Calculated properties

Task: estimate the r2SCAN meta-GGA result for Mn1 Si6 (Cmcm).
Answer: mean atomic volume 13.3 Å3/atom

Task: estimate the PET-OMat-S (machine-learned potential) result for Mg1 O6 Pb1 Ti1 Zn1 (R3).
Answer: lowest Γ-point phonon frequency excluding acoustic modes (imaginary reported as negative) 90.93 cm⁻¹